amorphous form of Ga2O3, Ga atom (with a share of the trapped electrons; neighbours O at 1.90, 1.92 and 1.93 Å; nearest metal Ga at 2.42 Å; 1.56 Å from the defect) at an O vacancy with one H 2.1 Å away (charge -1; as H on metal; the missing O was bonded to 3 Ga; the metals nearest to the vacant site are Ga at 1.4 Å, Ga at 1.6 Å, Ga at 2.2 Å, Ga at 3.2 Å and Ga at 3.6 Å) by r2SCAN meta-GGA (remark: such values missed their lab check; a learned potential made the glass; metals trap two of the electrons) -> gallium-71 quadrupolar coupling C_Q 33.3 MHz, quadrupole asymmetry parameter η 0.70
near-interface hydrogen interstitial in a-HfO2/ML-WS2, site 0.4 Å deep in the WS2 monolayer from interface 1, bound to 1 O (charge +1) or to 1 Hf (charge -1) by TASK (remark: one site in one model; one charge is only metastable; the same calculation in HSE06 missed its lab check) -> ε(+1/0) − E_VBM (monolayer WS2) 3.84 eV
amorphous Ga-Zn mixed oxide with a molar Ga-to-Zn ratio of 5:1, O atom (neighbours Ga at 1.84 Å (which has 4 O), Ga at 1.90 Å (5 O), Ga at 1.94 Å (4 O); 1.95 Å from the defect) at an O vacancy with one H 4.0 Å away (charge +1; as H on metal; the missing O was bonded to 3 Ga; the metals nearest to the vacant site are Ga at 1.7 Å, Ga at 2.1 Å, Ga at 2.4 Å, Ga at 3.0 Å and Ga at 3.4 Å) by HSE06 on r2SCAN geometries (remark: such values missed their lab check; a learned potential made the glass; includes a lasting rearrangement of the glass) -> ¹⁷O quadrupolar coupling constant C_Q 4.18 MHz, quadrupole asymmetry parameter η 0.72
alpha-aluminum(III) oxide [R-3c], Sc-for-Al substitution, overall spin moment 0 μB when the defect charge is 0, 1 μB when it is -1 by HISS (remark: such values missed their lab check) -> structural relaxation energy of the q = 0 state from the atomic positions of the q = -1 state 1.25 eV, Huang–Rhys factor S for relaxation in charge state 0 from the geometry of charge state -1 15, effective harmonic phonon energy of the q = 0 potential energy curve in the 0/-1 configuration coordinate diagram 78 meV, structural relaxation energy of the q = -1 state from the atomic positions of the q = 0 state 1.23 eV, Huang–Rhys factor S for relaxation in charge state -1 from the geometry of charge state 0 15, effective harmonic phonon energy of the q = -1 potential energy curve in the 0/-1 configuration coordinate diagram 76 meV
V_O in a-In-Ga-Zn-O (In:Ga:Zn = 1:1:2), model 4 (162 atoms/cell) by HSE06 (relaxed in HSE06) (remark: a learned potential made the glass; not checked against measurements; the RPA puts such levels lower in energy) -> CTL (+2/0) depth from the CBM, most stable site at each charge 0.07 eV
amorphous In-Ga mixed oxide with a molar In-to-Ga ratio of 2:1, In atom (bonded to 6 O; 3.53 Å from the defect) at an O vacancy holding one H (charge +1; as H on metal; the missing O was bonded to 2 In and 1 Ga; nearest metals Ga at 1.9 Å, In at 2.1 Å, In at 2.7 Å, In at 3.3 Å and In at 3.5 Å) by r2SCAN meta-GGA (remark: not checked against measurements; a learned potential made the glass; without the cell's charged background, about 0.2 eV higher per unit of positive charge; with the core hole its sign may differ) -> initial-state ΔBE(In 1s) vs. the In mean in the defect-free film -0.30 eV, initial-state In 1s core-level shift (CLS) from the same atom's binding energy in the pristine structure 0.23 eV
GaP (gallium monophosphide) [F-43m], arsenic on the gallium sublattice at the P-core 90° Shockley partial dislocation, Burgers vector 1/6⟨112⟩, line along ⟨110⟩, glide plane (111), core structure: glide set, with the double-period reconstruction, one defect per 15.4 Å of line by HSE06 on r2SCAN geometries (remark: the same calculation in r2SCAN missed its lab check in Si; includes the potential of a charged line, which depends on the cell) -> binding energy to the dislocation (positive = attractive) for a mid-gap Fermi level, charge state -2 at the core and +1 in the bulk 1.55 eV
aqueous Y(OH)F(H2O)-OY(OH)2(H2O) + F⁻ reaction (Y–O cleavage, Y2O3 cluster model), 1 M etchant, 3 more waters treated explicitly, bond from the metal to the incoming group forms first by PBE0-D3(BJ)/SMD//B3LYP-D4 (remark: this method missed its lab check; rough, as its top isn't a saddle; the metal has fewer neighbors than in many solids, so may react far more easily than its film; the metal may hold too few waters; ωB97M-V's barriers on metals are below measured ones; forms with a further bridge, which can be much lower, were left out) -> largest free energy barrier at 25 °C measured from the reactants or any preceding minimum 32.1 kJ mol⁻¹, decadic logarithm of the Eyring–Polanyi rate per bond in s⁻¹ at 25 °C with etchant at 1 mol dm⁻³ 7.2
sigma-5 (310)[001] symmetric tilt grain boundary in fcc Al with Ti impurity, Γ = 1/1.01 atoms/nm² by r2SCAN meta-GGA (remark: only its sign was checked against measurements; may depend on the cell's size) -> Δ(2γ_int) per solute atom in the Rice-Wang model, solute at its most stable site on either fracture surface (negative = embrittling) 0.09 eV, Δ(2γ_int), solute at its most stable site on either fracture surface 0.01 J m⁻²
the reaction MoH(NH3)Cp2* → Mo(NH3)Cp2* + H* on Mo/N-terminated β-Mo2N(001) by rev-vdW-DF2 (remark: this method missed its lab check; an adsorbate's ring lies on the surface, and has nearly left its metal) -> Ea from the adsorbed reactant 0.21 eV
amorphous Ga-Zn oxide (Ga:Zn = 2:1), O atom (bonded to 3 Ga; 3.17 Å from the defect) at an O vacancy with one H 2.3 Å away (charge -1; as H on metal; the missing O was bonded to 2 Ga and 1 Zn; the metals nearest to the vacant site are Zn at 1.2 Å, Ga at 1.7 Å, Ga at 2.5 Å, Ga at 3.0 Å and Ga at 3.1 Å) by HSE06 on r2SCAN geometries (remark: such values missed their lab check; a learned potential made the glass; metals trap two of the electrons) -> ¹⁷O quadrupolar coupling constant C_Q 5.45 MHz
amorphous SiO2 surface with 4.1 OH groups per nm², band of the Si-O stretch of O bonded to Hf and Si (mixed with the bend of OH bonded to Si; motion of the slab's own bonds; the lower in wavenumber of 2 such; 2 modes per cell) at the reacting site after the step O-H* + O-Hf(NEtMe)3* → (O)2Hf(NEtMe)2* + HNEtMe (earlier: Hf(NEtMe)4 binds at O-H and loses NEtMe as HNEtMe), computational cell 1.5 nm² in area by rev-vdW-DF2 (remark: such values missed their lab check in r2SCAN+rVV10; one small patch, and a learned potential made the glass; the product may have lower forms) -> intensity-weighted harmonic frequency ΣI_iω_i/ΣI_i 939 cm⁻¹
magnesium aluminium oxide spinel [Fd-3m], Si-for-O substitution by G₀W₀@r2SCAN + r2SCAN relaxation energies (remark: an unsure finite-size correction; the host's gap may be too narrow; not converged with the cell's size; not checked against measurements) -> (5+/4+) thermodynamic transition level above the valence band edge 1.68 eV
InNi2Lu2 [Cmmm], axes labelled so that a is shorter than b by r2SCAN meta-GGA (remark: not checked against measurements) -> areal ballistic conductance for transport normal to the (001) plane 0.547 ×10¹⁵ S/m², areal ballistic conductance for transport normal to the (100) plane 0.629 ×10¹⁵ S/m², areal ballistic conductance for transport normal to the (010) plane 0.314 ×10¹⁵ S/m², areal ballistic conductance for transport normal to the (110) plane 0.623 ×10¹⁵ S/m², areal ballistic conductance for transport normal to the (101) plane 0.681 ×10¹⁵ S/m², areal ballistic conductance for transport normal to the (011) plane 0.552 ×10¹⁵ S/m²
a shorted capacitor of wurtzite ZnO (0001) between NiAl(110) electrodes, 8 cation planes thick, CsCl-type NiAl strained to fit the film, abrupt single-domain model, planes counted from the interface that the polarization points away from by r2SCAN+rVV10 (remark: not checked against measurements) -> mean QTAIM charge of the cations in cation plane 7 1.27 e, mean QTAIM charge of the cations in cation plane 8 0.97 e
Ru (elemental ruthenium) [P63/mmc], Si-Cl complex (substitutional Si and off-center substitutional Cl on two Ru sites), 96-site cell, d_pair = 3.70 Å, site-to-site distance 4.27 Å, 3 host neighbors in common, CN(Cl–Ru) = 3 by r2SCAN meta-GGA -> change in total relaxation volume on association of the two defects 0.1 Å3, maximum host-atom displacement 0.07 angstrom, q_Bader(Si) 0.34 e, minimum Si-Ru distance 2.64 angstrom, displacement of Si from the ideal lattice site 0.00 angstrom, q_Bader(Cl) -0.46 e
the aqueous cleavage of the Si-N bond of Si(NH2)(OH)2-NH2 (a cluster model of silicon nitride) by OH⁻ with N(CH3)4⁺, 3 further explicit waters, etchant at 1 mol/L, its parts already together, associative path by ωB97M-V/C-PCM//B3LYP-D4 (remark: this method missed its lab check; ωB97M-V's Si-N barriers are far below those from measured etch rates) -> largest free energy barrier at 25 °C measured from the reactants or any preceding minimum 50.5 kJ mol⁻¹, log10 k (Eyring, per bond, k in s⁻¹, 25 °C, 1 M preassociated etchant) 3.9
clean W(110) surface, surface W atom (bonded to 10 W, and to Ti of the adsorbate; level with the adsorbate-free surface's top heavy atom; one of 2 alike) beside the adsorbed product of the step TiCl3* → TiCl2* + Cl* (earlier: TiCl4 dissociates at its bond to Cl), at a coverage of 0.88/nm² by PBEsol ΔSCF on r2SCAN+rVV10 geometries (remark: its lab check passed, but had no case like this; the product may have lower forms) -> EB(W 4f7/2) (EF = 0, calibrated to one experimental line) 30.89 eV, W 4f7/2 binding energy shift relative to the substrate peak -0.50 eV
solid Er2(OtBu)2(C5H5)4, molecular crystal, space group P21/c, 2 formula units per primitive cell by rev-vdW-DF2 -> density 1.986 g/cm3, unique-axis length 15.596 angstrom, lowest non-acoustic phonon frequency at the Gamma point 17 cm⁻¹
hydroxylated anatase TiO2(001), with 4.7 terminal OH per nm², band of the O-H stretch of OH bonded to Ti (one mode per cell), computational cell 1.3 nm² in area by rev-vdW-DF2 (remark: the real surface's full reconstruction is left out) -> average length of the stretching bonds 0.974 angstrom
adsorbed Ti monomer at a type-B step (triangular microfacet) on Ir(111) by transition-state theory on PBEsol with r2SCAN+rVV10's prefactor (remark: the same calculation in r2SCAN+rVV10 missed its lab check on barriers) -> interlayer mass-transport rate per path, hopping mechanism, downward, at 25 °C 47 s⁻¹, interlayer mass-transport rate per path, hopping mechanism, downward, at 100 °C 7000 s⁻¹, interlayer mass-transport rate per path, hopping mechanism, downward, at 250 °C 2.1e+06 s⁻¹, interlayer mass-transport rate per path, hopping mechanism, downward, at 400 °C 5.1e+07 s⁻¹
[Pb(H3SiO4)2(H2O)2] in aqueous solution, distorted seesaw, singlet, ligand bound by 2 O, protonated at O ×6; ligand, in any protonation state: silicate by ωB97M-V/SMD//B3LYP-D4 with no outer waters -> HOMO eigenvalue -10.184 eV, energy of the lowest unoccupied molecular orbital (which may be diffuse) 0.591 eV, continuum solvation free energy ΔG_solv -202.6 kJ mol⁻¹, molecular dipole moment 11.04 D
F-terminated m-HfO2(-111) (18.3 F nm⁻²), reaction Hf* + F* + Hdmae(g) → Hf(dmae)* + HF(g) (dmae = 2-dimethylaminoethoxide) at a top Hf atom (originally bonded to 6 F; already out on the surface, 6.3 Å from its lattice site), 1.31 nm² supercell with the surface rebuilt by HSE06-D3(BJ)//r2SCAN+rVV10 (remark: not checked against measurements; the surface has many rebuilt forms, and lower ones may exist; the surface is metastable, as it has a lower form) -> reaction energy of ligand uptake -0.71 eV
BeTe (beryllium telluride) [F-43m], under uniaxial tension along [100], all other stress components relaxed by DFT (PBEsol) -> true stress in tension at 15% strain 12.1 GPa, true stress in tension at 17.5% strain 14.0 GPa, true stress in tension at 20% strain 15.7 GPa, true stress in tension at 22.5% strain 17.3 GPa, true stress in tension at 25% strain 18.8 GPa, true stress in tension at 27.5% strain 20.1 GPa